G0W0@ωB97X-D3(BJ)//ωB97X-D3(BJ) predicts that gaseous Si(NSi2H6) (name: (disilylamido)silicon) (remark: not checked against measurements) has a negative of the energy of occupied level 7 relative to vacuum, counted from the highest, degenerate levels grouped of 13.8 eV, a negative of the energy of occupied level 8 relative to vacuum, counted from the highest, degenerate levels grouped of 13.9 eV, a negative of the energy of occupied level 9 relative to vacuum, counted from the highest, degenerate levels grouped of 15.5 eV, a negative of the energy of occupied level 10 relative to vacuum, counted from the highest, degenerate levels grouped of 15.8 eV, a negative of the energy of occupied level 11 relative to vacuum, counted from the highest, degenerate levels grouped of 18.1 eV and a negative of the energy of occupied level 12 relative to vacuum, counted from the highest, degenerate levels grouped of 18.7 eV.